DFT results

r2SCAN+D3(BJ) run on KrF2 (space group Fm-3m), at 4 gigapascals finished: atomic volume = 16.5 A^3/atom
HLE17 run on CaNbVO6 (space group P1) finished: 50th-percentile optical transition energy = 5.740 eV
PET-OMat-S (machine-learned potential) run on Ge7C (space group Pmm2) finished: atomic volume = 20.4 A^3/atom
r2SCAN+D3(BJ) run on C7H8Se (space group P2_1), at 1 gigapascals finished: lowest optical phonon frequency at Γ (imaginary shown as negative) = 37.33 cm-1
PET-OMAD-S (machine-learned potential) run on ZnSiSb2 (space group Pna2_1) finished: lowest optical phonon frequency at Γ (imaginary shown as negative) = 43.26 cm-1
DFT (r2SCAN) run on MgMnSi (space group P4/nmm) (remark: doubtful) finished: atomic volume = 15.8 A^3/atom
DFT (r2SCAN) run on Ge3Si4C3 (space group Cm) finished: atomic volume = 14.3 A^3/atom
SCAN run on Ta2Nb2VN5 (space group P-6m2), (0001) plane strained biaxially by +3% finished: density of states N(E) averaged over approximately EF ± 0.2 eV = 0.096 states/eV per atom
DFT-PBEsol run on Rh4InAl3 (space group P4/mmm), -3% (001) biaxial strain, out-of-plane dimension fixed finished: density of states N(E) averaged over approximately EF ± 0.2 eV = 0.277 states/eV per atom, energy difference ΔE with respect to the unstrained lattice = 36.74 meV per atom, average in-plane stress (tensile positive) = -15.11 GPa
hybrid DFT (HSE06) run on AgCu3S2 (space group R-3m) (remark: doubtful: it includes the strain energy of another functional's geometry) finished: enthalpy of formation = -0.08 eV atom⁻¹
DFT-PBEsol run on Pt3Ni4Si (space group P4/mmm), at 9 gigapascals finished: atomic volume = 11.8 A^3/atom
DFT-PBEsol run on AlNb2Mo (space group P4/mmm) finished: lowest optical phonon frequency at Γ (imaginary shown as negative) = 142.9 cm-1